Calculated properties

With r2SCAN meta-GGA, we obtain for CuHfInPt (F-43m, no. 216) an atomic volume of 17 Å3/atom.